Within r2SCAN+rVV10, the reaction Hf(NMe2)4 → C8H23HfN4* + H* (by C-H scission; Hf(NMe2)4 = tetrakis(dimethylamido)hafnium) at a full inhibitor layer of benzotriazole (bound by benzotriazole → C6H5N3*; 2.0 per nm²), less one molecule per cell, on clean W(110) (1.48 nm² cell) (remark: not checked against measurements) is found to have a ΔETS (vs. separated reactants) of -1.99 eV, an activation energy Ea referenced to the adsorbed state of 0.45 eV, a TS energy on the inhibited surface relative to that on the uninhibited surface, each at its best site of 1.62 eV and a reaction energy from the separated reactants to the adsorbed products of -3.20 eV.
Within r2SCAN+rVV10, the reaction N-H* + Ru(C6H6)(chd) → N-Ru(C6H6)(chd·H)* (Ru(C6H6)(chd) = (benzene)(1,3-cyclohexadiene)ruthenium) at a full inhibitor layer of acetic acid (bound by AcOH + NH2* → C2H3O2* + NH3; 4.3 per nm²), less one molecule per cell, on amorphous Si3N4 film surface with NH2 and NH site densities of 4.3 and 4.3 nm⁻², respectively (1.16 nm² cell) (remark: not checked against measurements; a spectator ligand has slipped on or left its metal; its edge-sharing tetrahedra may be unusually reactive; one patch of a glass that a learned potential made; the slab has a lower form) is found to have a ΔETS (vs. separated reactants) of 1.20 eV, an activation energy Ea referenced to the adsorbed state of 2.07 eV, a TS energy on the inhibited surface relative to that on the uninhibited surface, each at its best site of 0.27 eV and a reaction energy from the separated reactants to the adsorbed products of 0.31 eV.
Within optB88-vdW//r2SCAN+rVV10, the reaction O-[C5H13O2Si]* + Ru(EtCp)2 → O-Ru(EtCp)* + [C5H13O2Si]EtCp (Ru(EtCp)2 = bis(ethylcyclopentadienyl)ruthenium) at a full inhibitor layer of trimethoxy(propyl)silane (bound by Si(nPr)(OMe)3 + H* → SiC5H13O2* + CH4O; 1.6 per nm²), less one molecule per cell, on amorphous Ta2O5 with 4.7 OH/nm² (1.27 nm² cell) (remark: not checked against measurements; from a constrained structure, not a true saddle; one patch of a glass that a learned potential made; the slab has a lower form) is found to have a ΔETS (vs. separated reactants) of 3.99 eV and an activation energy Ea referenced to the adsorbed state of 5.33 eV.
Within rev-vdW-DF2//r2SCAN+rVV10, the reaction [C5H13O2Si]* + HfCp(NMe2)3 → NMe2* + [C5H13O2Si]Hf(C5H5)(NMe2)2* (HfCp(NMe2)3 = (cyclopentadienyl)tris(dimethylamido)hafnium) at a full inhibitor layer of trimethoxy(propyl)silane (bound by Si(nPr)(OMe)3 + H* → SiC5H13O2* + CH4O; 2.5 per nm²) on amorphous HfO2 with 6.7 OH/nm² (1.19 nm² cell) (remark: not checked against measurements; from a constrained structure, not a true saddle; one patch of a glass that a learned potential made) is found to have a ΔETS (vs. separated reactants) of 2.71 eV and an activation energy Ea referenced to the adsorbed state of 3.32 eV.
The reaction HfCp(OMe)3 → Hf(C5H5)(OMe)2* + OMe* (with one of the surface's OH pulled off it and onto the Hf; HfCp(OMe)3 = (cyclopentadienyl)trimethoxohafnium) on hydroxylated m-ZrO2(-111) with 4.5 bridging OH/nm² (1.33 nm² cell) was studied in r2SCAN+rVV10 (remark: this method missed its lab check on barriers), where its ΔETS (vs. separated reactants) equals -2.36 eV.
Within optB88-vdW//r2SCAN+rVV10, the reaction O-[C4H12NSi]* + MoOCl4 → O-MoCl4(O[C4H12NSi])* at a full inhibitor layer of bis(dimethylamino)dimethylsilane (bound by SiMe2(NMe2)2 + H* → SiC4H12N* + C2H7N; 2.1 per nm²) on amorphous SiO2 with 4.1 OH/nm² (1.45 nm² cell) (remark: not checked against measurements; one patch of a glass that a learned potential made; the slab has a lower form) is found to have a ΔETS (vs. separated reactants) of 1.17 eV and a reaction energy from the separated reactants to the adsorbed products of -0.22 eV.
Within rev-vdW-DF2//r2SCAN+rVV10, the reaction HfCl4 → HfCl3* + Cl* at a full inhibitor layer of 1,3-dimethylimidazol-2-ylidene (bound by IMe → C5H7N2* + ½ H2; 3.4 per nm²), less one molecule per cell, on clean Cu(111) (1.48 nm² cell) (remark: not checked against measurements; the inhibitors move aside, over an unknown barrier) is found to have a ΔETS (vs. separated reactants) of -0.34 eV, an activation energy Ea referenced to the adsorbed state of 0.40 eV, a TS energy on the inhibited surface relative to that on the uninhibited surface, each at its best site of 0.30 eV and a reaction energy from the separated reactants to the adsorbed products of -0.73 eV.
The reaction SiMe3(NMe2) → SiMe3* + NMe2* (dissociative adsorption) on TiN(100) clean surface (1.16 nm² cell) was studied in r2SCAN+rVV10 (remark: this method missed its lab check on barriers; a lower path may exist), where its relative energy of the transition state (zero = separated reactants) equals 0.04 eV and its Ea,rev equals 0.61 eV.
Within r2SCAN+rVV10, the reaction Si-H + HF → Si-F + H2 of one molecule with one Si-H bond in hydrogenated amorphous silicon carbonitride (SiCN:H) with 39% H (modelled as Si36N22C28H54) (at one 1.49 Å bond picked for a low transition state, with the attacked Si bonded to 1 H, 2 N and 1 C, and the leaving H to 1 Si) (remark: barely checked against measurements; the glass is a bond-switching model; other bonds change too; probably about 0.2 eV too low, to judge by coupled cluster on molecules; the highest of 2 saddles) is found to have a transition state energy ETS (referenced to the free gas and pristine glass) of 0.50 eV and an activation energy relative to the molecule's lowest-energy state next to the bond of 0.92 eV.
The reaction Hf(NO3)4 → Hf(NO3)4* (between the inhibitors) at a full inhibitor layer of (dimethylamino)trimethylsilane (bound by SiMe3(NMe2) → SiC5H14N* + ½ H2; 1.9 per nm²) on clean Ru(0001) (1.57 nm² cell) was studied in rev-vdW-DF2//r2SCAN+rVV10 (remark: not checked against measurements; the inhibitors move aside, over an unknown barrier; the top may be a constrained point on the way into the layer), where its ΔETS (vs. separated reactants) equals -1.05 eV.
Within optB88-vdW//r2SCAN+rVV10, the reaction Mo(PhEt)2 → Mo(PhEt)* + PhEt* (Mo(PhEt)2 = bis(ethylbenzene)molybdenum) at a full inhibitor layer of butanethiol (bound by BuSH → C4H9S* + ½ H2; 5.9 per nm²) on clean Mo(110) (1.54 nm² cell) (remark: not checked against measurements; a structure isn't fully relaxed; a surface atom is drawn up, over an unknown barrier; the top may be a constrained point on the way into the layer) is found to have a ΔETS (vs. separated reactants) of 8.62 eV and a TS energy on the inhibited surface relative to that on the uninhibited surface, each at its best site of 11.55 eV.
Within r2SCAN+rVV10, the reaction Ru(tmm)(CO)3 → C7H5O3Ru* + H* (by C-H scission, and then H2O leaves to the gas; Ru(tmm)(CO)3 = tricarbonyl(trimethylenemethane)ruthenium) at a full inhibitor layer of acetylacetone (enol) (bound by Hacac + OH* → C5H7O2* + H2O; 2.8 per nm²), less one molecule per cell, on wurtzite-type CoO(0001) surface with a bridging OH coverage of 5.7 nm⁻² (model of the native oxide of Co) (1.40 nm² cell) (remark: not checked against measurements; an unconfirmed saddle; other bonds change too) is found to have a ΔETS (vs. separated reactants) of 0.09 eV, an activation energy Ea referenced to the adsorbed state of 0.80 eV and a TS energy on the inhibited surface relative to that on the uninhibited surface, each at its best site of -0.14 eV.
Within PBE0-D3(BJ) on r2SCAN+rVV10 geometries, the reaction Si-H + H2O → Si-OH + H2 of one molecule with one Si-H bond in hydrogenated amorphous silicon carbonitride (SiCN:H) with 21% H (modelled as Si46N32C26H28) (mean over 3 typical bonds) (remark: barely checked against measurements; the glass is a bond-switching model; this glass's gap and easiest reactions may be those of defects; probably about 0.2 eV too low, to judge by coupled cluster on molecules; many such bonds gave no path) is found to have a transition state energy ETS (referenced to the free gas and pristine glass) of 1.52 eV and an activation energy relative to the molecule's lowest-energy state next to the bond of 1.94 eV.
The reaction O-H* + MoO2Cl2 → O-MoO2Cl* + HCl at a full inhibitor layer of butyl(dimethylamino)dimethylsilane (bound by SiMe2(nBu)(NMe2) + H* → SiC6H15* + C2H7N; 2.7 per nm²) on amorphous Al2O3 with 7.2 OH/nm² (1.11 nm² cell) was studied in optB88-vdW//r2SCAN+rVV10 (remark: not checked against measurements; one patch of a glass that a learned potential made; the slab has a lower form), where its ΔETS (vs. separated reactants) equals 1.26 eV, its activation energy Ea referenced to the adsorbed state equals 1.83 eV, its reaction energy from the separated reactants to the adsorbed products equals 1.02 eV and its reaction energy including product desorption, relative to the separated reactants equals 0.80 eV.
The reaction O-H* + Hf(NMe2)4 → O-Hf(NMe2)3* + HNMe2 (Hf(NMe2)4 = tetrakis(dimethylamido)hafnium) at a full inhibitor layer of butylphosphonic acid (bound by BuPO3H2 + OH* → PC4H10O3* + H2O; 3.4 per nm²), less one molecule per cell, on amorphous TiO2 with 4.1 OH/nm² (1.46 nm² cell) was studied in r2SCAN+rVV10 (remark: not checked against measurements; an unconfirmed saddle; one patch of a glass that a learned potential made; the reference layer relaxed to a lower form), where its ΔETS (vs. separated reactants) equals -0.03 eV, its activation energy Ea referenced to the adsorbed state equals 0.72 eV and its TS energy on the inhibited surface relative to that on the uninhibited surface, each at its best site equals 2.16 eV.
The reaction Y-O + H2O → Y-OH + H-O of one molecule with one Y-O bond in amorphous Y2O3 (at one 2.27 Å bond picked for a low product and as typical, with the attacked Y bonded to 7 O, and the leaving O to 4 Y at angles of 93°, 123° and 133° to the bond) was studied in r2SCAN on r2SCAN+rVV10 geometries (remark: barely checked against measurements; a learned potential made the glass; other bonds change too; probably about 0.2 eV too low, to judge by coupled cluster on molecules; the search is unsure in glasses with a metal; the attacked bond doesn't fully break), where its transition state energy ETS (referenced to the free gas and pristine glass) equals 1.08 eV and its activation energy relative to the molecule's lowest-energy state next to the bond equals 0.45 eV.
Within PBE0-D3(BJ) on r2SCAN+rVV10 geometries, the reaction Si-O + HF → Si-F + H-O of one molecule with one Si-O bond in amorphous carbon-doped silicon oxide (SiCOH) with a methyl/Si molar ratio of unity (represented by Si22C22O33H66) (at one 1.63 Å bond picked as typical, with the attacked Si bonded to 3 O and 1 C, and the leaving O to 2 Si at an angle of 148° to the bond) (remark: barely checked against measurements; the glass is a bond-switching model; probably about 0.2 eV too low, to judge by coupled cluster on molecules; a higher saddle may lie on the way) is found to have a transition state energy ETS (referenced to the free gas and pristine glass) of 0.99 eV and an activation energy relative to the molecule's lowest-energy state next to the bond of 1.30 eV.
The reaction MoCl5 → MoCl4* + Cl* at a full inhibitor layer of acetylacetone (enol) (bound by Hacac → C5H7O2* + ½ H2; 2.4 per nm²), less one molecule per cell, on bare Pt(111) (1.67 nm² cell) was studied in rev-vdW-DF2//r2SCAN+rVV10 (remark: not checked against measurements), where its ΔETS (vs. separated reactants) equals -2.03 eV, its TS energy on the inhibited surface relative to that on the uninhibited surface, each at its best site equals 0.33 eV and its reaction energy from the separated reactants to the adsorbed products equals -2.28 eV.